At the r2SCAN+rVV10 level, initially bare bixbyite-type Y2O3(111) after O → 2 Br exchange at 6.2 O sites per nm² (cell area 1.94 nm²) (remark: a rebuilt layer, which a real surface needn't reach) shows a highest occupied state of the slab's upper half relative to the vacuum level of -7.66 eV and a lowest empty level of the top half of the slab, measured from vacuum of -4.02 eV.